Simulation summary

formula & space group & system & theory & remark & result \\
\hline
freestanding (001)-oriented ZrO2 thin film 3 cation layers thick, cut from the ferroelectric orthorhombic Pca2_1 phase & - & polar axis c, 1×2 cell, with 1 × (O²⁻ added on the positive face and O²⁻ taken off on the negative face) per 53 Å² cell & r²SCAN+rVV10 & not checked against measurements; it may have no barrier to the lower form; only metastable & mean bond length in cation plane 1 from the P+ surface 2.053 angstrom; mean bond length in cation plane 2 from the P+ surface 2.133 angstrom; mean bond length in cation plane 3 from the P+ surface 2.078 angstrom \\
α-quartz SiO2(0001) slab at a geminal hydroxyl coverage of 9.7 OH/nm² & - & etch step (*O)SiF3 + CF4(g) → *OCF3 + SiF4(g) (CF4 breaking the last Si-O back bond; once the site has reacted with 1 HF), 1.44 nm² cell & r²SCAN+rVV10 & - & zero-point contribution to ΔE_rxn from separated reactants to separated products -0.01 eV \\
ZnCl2 in its bulk form & Pna21 & etch reaction ZnCl2(s) + 2 HNMe2(g) → Zn(NMe2)2(g) + 2 HCl(g) & RPBE//r²SCAN+rVV10 & only r2SCAN+rVV10 has a lab check's verdict & total reaction energy per atom removed 3.02 eV \\
asymmetric 52.2° grain boundary (3 -4 0)/(2 -11 10) (Σ75) in fcc Ir & - & - & PBEsol + Landauer transport & the same calculation in r2SCAN missed its lab check & resistance-area product 0.572 fΩ m²; mean reflection coefficient for electrons arriving from the (3 -4 0) grain 54.3 %; mean reflection coefficient for electrons arriving from the (2 -11 10) grain 53.6 %; G/A (Landauer) 0.9420 ×10¹⁵ S/m² \\
amorphous Ga-Zn-O with Ga:Zn = 1:5 & - & Ga atom (neighbours O at 1.82, 1.83 and 1.86 Å; H at 1.62 Å; nearest metal Zn at 3.09 Å; 1.39 Å from the defect) at an O vacancy holding two H (charge +2; as one H on metal and a hydroxyl; the missing O was bonded to 2 Ga and 1 Zn; nearest metals Ga at 1.4 Å, Zn at 1.9 Å, Ga at 2.3 Å, Zn at 3.6 Å and Zn at 3.6 Å) & LAK on r²SCAN geometries & such values missed their lab check; a learned potential made the glass; includes a lasting rearrangement of the glass & ⁷¹Ga quadrupole coupling C_Q (eQV_zz/h) 7.3 MHz; EFG asymmetry parameter η 0.09 \\
the gas-phase reaction SeI → Se + I & - & - & PBE0-D3(BJ) & spin-orbit coupling is treated only roughly & bond dissociation enthalpy (BDE) at 298 K 202.9 kJ mol⁻¹; reaction entropy at 298 K and 1 bar 94 J/(mol K) \\
MgO & Fm-3m & O knock-on, bonded to 6 Mg, 184-atom cell at 0 K, kicked along [-0.24 -0.73 1], 37° from pointing at a bonded neighbour, on a line that passes 0.7 Å from the O atom 2.9 Å ahead, one trajectory after a recoil of 24.8 eV & r2SCAN & not checked against measurements & excess potential energy ΔE_pot over the pristine lattice at the trajectory's highest-energy snapshot 19.30 eV \\
amorphous WO3 with 4.1 OH per nm² (a model of tungsten's native oxide) & - & reaction [C4H10O3P]* + Ru(tmm)(CO)3 → [C4H10O3P]Ru(tmm)(CO)2* + CO (Ru(tmm)(CO)3 = tricarbonyl(trimethylenemethane)ruthenium) at a full inhibitor layer of butylphosphonic acid (bound by BuPO3H2 + OH* → PC4H10O3* + H2O; 1.4 per nm²), 1.46 nm² cell & optB88-vdW//r²SCAN+rVV10 & not checked against measurements; from a constrained structure, not a true saddle; its electronic state is in doubt; may be too low, as electrons probably enter the slab's coarsely sampled conduction band; one patch of a glass that a learned potential made & energy of the transition state with respect to the separated reactants 1.09 eV; barrier height measured from the adsorbed state 2.05 eV \\
amorphous Al2O3 film surface carrying 7.2 fluorine atoms per nm² & - & ligand transfer F* + SnCl4 → Cl* + SnFCl3, which hands Cl to a top Al atom (originally bonded to 2 O and 2 F), 1.11 nm² cell & transition-state theory on ωB97M-V//r²SCAN+rVV10 & r2SCAN+rVV10 missed its lab check on barriers; a higher saddle may lie on the way; a lower path may exist; one patch of a glass that a learned potential made; the products lie above the transition state; the surface is metastable, as it has a lower form & log10(rate/s⁻¹) per free site, from the gas at 1 Torr and 150 °C -1.4; log10(rate/s⁻¹) per free site, from the gas at 1 Torr and 250 °C -1.2; log10(rate/s⁻¹) per free site, from the gas at 1 Torr and 350 °C -1.0; log10 k_ads→TS (s⁻¹) at 150 °C, adsorbed state as reactant 2.2; log10 k_ads→TS (s⁻¹) at 250 °C, adsorbed state as reactant 4.0; log10 k_ads→TS (s⁻¹) at 350 °C, adsorbed state as reactant 5.3 \\
reaction Al(CH3)(Cp)* → Al(Cp)* + CH3* on Al/Ni-terminated NiAl(110) & - & - & r²SCAN+rVV10//rev-vdW-DF2 & this method puts whole depositions too far uphill & reaction energy with each species adsorbed separately -0.36 eV \\
Si–H oxidation in Si(GeH3)F2–H (SiGe model cluster) by HO2⁻(aq) & - & 3 further explicit waters, etchant at 1 mol/L, multistep oxidation & LC-ωPBE-D3(BJ)/SMD//B3LYP-D4 & this method missed its lab check & G_rel of the reactant complex (RC) at 25 °C, with the infinitely separated reactants set to zero 17.0 kJ mol⁻¹; free energy of the adduct intermediate relative to the isolated reactants at 25 °C -43.3 kJ mol⁻¹; TS2 free energy relative to the sum of the isolated reactants (H-O forms as Si-H and O-O break with H transfer, T = 25 °C) 47.6 kJ mol⁻¹; relative free energy of the product complex (PC) at 25 °C, with the sum of the isolated reactants set to zero -498.2 kJ mol⁻¹ \\
gas-phase reaction BMe(NH2)2 → BMe(NH2) + NH2 & - & - & a collision-limit estimate on r²SCAN-D4//PBE0-D3(BJ) & not checked against measurements & upper-bound log10 k(p→∞) at 200 °C, with k in s⁻¹ -36.4; upper-bound log10 k(p→∞) at 300 °C, with k in s⁻¹ -26.8; upper-bound log10 k(p→∞) at 400 °C, with k in s⁻¹ -20.0 \\
aqueous oxidation of the Si-Si bond of Si(SiH3)(PH2)(OH)-SiH3 (a cluster model of silicon with phosphorus) by HO2⁻ & - & 3 further explicit waters, etchant at 1 mol/L, multistep oxidation & ωB97M-V/C-PCM//B3LYP-D4 & this method missed its lab check & ΔG‡ at 25 °C (maximum rise in G from the reactants or any prior minimum) 32.6 kJ mol⁻¹; decadic logarithm of the Eyring–Polanyi rate per bond in s⁻¹ at 25 °C with etchant at 1 mol dm⁻³ 7.1 \\
ZrCl4 adsorbed on Si(110), with one H on each top Si atom & - & coverage 0.80 per nm², intact & ωB97M-V//r²SCAN+rVV10 & not checked against measurements & adsorption energy, defined as E(adsorbate/surface) − E(surface) − E(free adsorbate) -0.46 eV \\
gaseous V(NEtMe)4 & - & - & PBE0-D3(BJ) & - & molecular dipole 0.12 D; HOMO level -5.67 eV; calculated HOMO-LUMO energy gap 4.99 eV; zero-point vibrational energy (ZPVE) 1158.8 kJ mol⁻¹; standard entropy S° at 298 K 706 J/(mol K); harmonic vibrational frequency of the most intense IR band 1020 1/cm \\
otherwise H-covered Si(001)-2×1 & - & reaction SiH3Cl(g) → SiH3* + Cl* (dissociative adsorption) at neighbouring atoms of two dimers in one row (bare Ge and bare Ge), 2.36 nm² cell & r²SCAN+rVV10 & - & d(Si–Ge) at the TS (bond formed) 3.01 angstrom; d(Cl–Ge) at the TS (bond formed) 2.75 angstrom; d(Si–Cl) at the TS (bond cleaved) 2.18 angstrom; lower bound on ν_imag at the transition state 103 1/cm \\
entrance-channel complex of the gas-phase HfCl4 + CH3OH → Hf(CH3O)Cl3 + HCl protolysis & - & singlet & ωB97X-D3(BJ) & - & r_H–Cl (bond formed during the reaction) 2.64 angstrom; hydrogen-chlorine bond order from Mayer analysis for the bond that the reaction forms 0.02 \\
aqueous reaction of HF with Si(NHSiH3)2F–NHSiH3 (a molecular model of silicon nitride) to cleave the Si–N linkage & - & 3 further explicit waters, etchant at 1 mol/L, associative path & ωB97M-V/SMD//B3LYP-D4 & this method missed its lab check; the change with temperature is unreliable; ωB97M-V's Si-N barriers are far below those from measured etch rates & ΔG‡ at 80 °C (maximum rise in G from the reactants or any prior minimum) 58.4 kJ mol⁻¹; decadic logarithm of the Eyring–Polanyi rate per bond in s⁻¹ at 80 °C with etchant at 1 mol dm⁻³ 4.2 \\
gas-phase reaction Cu(acac)(SMe2) → Cu(acac) + Me2S & - & acac: acetylacetonato & a collision-limit estimate on ωB97M-V//PBE0-D3(BJ) & not checked against measurements & upper-bound log10 k(p→∞) at 200 °C, with k in s⁻¹ 4.6; upper-bound log10 k(p→∞) at 300 °C, with k in s⁻¹ 6.9; upper-bound log10 k(p→∞) at 400 °C, with k in s⁻¹ 8.5 \\
(3-aminopropyl)triethoxysilane adsorbed on bare Ru(0001) & - & coverage 0.63 per nm², intact & r²SCAN+rVV10 & - & adsorbate net charge from Bader analysis 0.04 e; work function shift upon adsorption -1.96 eV \\
gaseous GeMe3(CF3) & - & name: trimethyl(trifluoromethyl)germane & binary-encounter-Bethe (BEB) theory on Hartree-Fock orbitals with an ωB97M-V threshold & not checked against measurements & peak electron-impact TICS 15.6 Å²; electron energy E_max at peak ionization cross section 85 eV \\
the gas-phase dissociative ionization e⁻ + Sn(SiH3)2 → Sn(SiH3)⁺ + SiH3 + 2 e⁻ & - & - & PBE0-D3(BJ)//ωB97X-D3(BJ) & not checked against measurements & thermodynamic threshold (T = 0 K) 9.36 eV \\
wurtzite GaN & P63mc & Al on Ga's site next to interstitial N, charge 0, spin 1/2, about C1 symmetry, nucleus: Ga with 4 N at 1.86 to 1.93 Å, 1.86 Å from the atom with the most spin & HSE06 & the isotropic part lacks core polarization & ⁶⁹Ga isotropic hyperfine coupling -78.3 MHz; ⁶⁹Ga anisotropic hyperfine parameter b (A∥ = a + 2b) 2.36 MHz \\
SiCl* dissociation to Cl* and Si* on the Co(0001) surface & - & - & harmonic transition-state theory on optB88-vdW//rev-vdW-DF2 & the same calculation in rev-vdW-DF2 missed its lab check on barriers & log10 kf(200 °C) in s⁻¹ 7.7; log10 kf(300 °C) in s⁻¹ 8.5; log10 kf(400 °C) in s⁻¹ 9.1; log10 of the backward rate constant in site⁻¹ s⁻¹ at 300 °C and unit coverages 8.2 \\
FeOF + F channel of gas-phase FeOF2 dissociation & - & - & PBE0-D3(BJ)//ωB97X-D3(BJ) & not checked against measurements; the double hybrid and the other functionals disagree; a ground state's spin is unsure & dissociation energy at 0 K 3.41 eV \\
gaseous AlMe2(acac)⁺ & - & doublet, cation of: (acetylacetonato)dimethylaluminium & ωB97X-D3(BJ) & - & oxygen–aluminum–oxygen angle 99 ° \\
a-InGaZnO4 model prepared by cooling at 3 K/ps & - & Zn atom (bonded to 4 O; 3.62 Å from the defect) at an O vacancy (charge 0; the missing O was bonded to 2 Ga and 1 Zn; nearest metals Zn at 1.4 Å, Ga at 1.6 Å, Ga at 2.6 Å, Ga at 3.2 Å and Zn at 3.5 Å) & r2SCAN & not checked against measurements; a learned potential made the glass; with the core hole its sign may differ & Zn 1s BE shift (initial state only) vs. mean Zn BE of the defect-free film -0.26 eV; Zn 1s binding energy shift in the initial-state approximation, relative to the same atom without the defect -0.10 eV \\
decomposition of CH3NC* to CH2NC* and H* on the Sc/Si-terminated (010) surface of ScSi indexed with c < a < b & - & - & harmonic transition-state theory on r²SCAN+rVV10//rev-vdW-DF2 & the same calculation in rev-vdW-DF2 missed its lab check on barriers & log10 kf(200 °C) in s⁻¹ 2.7; log10 kf(300 °C) in s⁻¹ 4.5; log10 kf(400 °C) in s⁻¹ 5.7; log10 of the backward rate constant in site⁻¹ s⁻¹ at 300 °C and unit coverages 6.8 \\
single C-for-Ti substitution 3.8 Å under the mixed Si–Ti termination of Ti5Si3(0001) & - & C relaxes off the site & r²SCAN+rVV10 on rescaled rev-vdW-DF2 geometries & the same calculation in rev-vdW-DF2 missed its lab check on pure metals; the slab may have a lower magnetic state & substitution energy E_subst with CH4 gas minus 2 H2 as the C source and solid Ti as the Ti sink 5.50 eV \\
NH3-assisted hydrolysis of the Si–O bond in the SiO2 cluster model Si(OH)3-OSiH3 in aqueous solution & - & 3 further explicit waters, etchant at 1 mol/L, associative path & r²SCAN-D4/SMD//B3LYP-D4 & this method missed its lab check; the change with temperature is unreliable & decadic logarithm of the Eyring–Polanyi rate per bond in s⁻¹ at 80 °C with etchant at 1 mol dm⁻³ 3.2 \\
scandium-doped wurtzite AlN (25% of cation sites) & - & (0001) film at -2% biaxial strain, one quasi-random Al36Sc12N48 cell, uniform polarization reversal through the layered hexagonal structure & PBEsol & not checked against measurements & activation barrier for ferroelectric switching 392.8 meV per formula unit; ΔE between final and initial polarization states, E_final − E_initial, with dopants kept on their original sites 3.4 meV per formula unit \\
AlMe2Cl adsorbed on W(110), with half a layer of O in threefold hollows (2×1) & - & coverage 0.88 per nm², intact & rev-vdW-DF2 & at best metastable, as a reacted form is lower in r2SCAN+rVV10 & shortest Cl-W bond length between adsorbate and surface 2.63 angstrom \\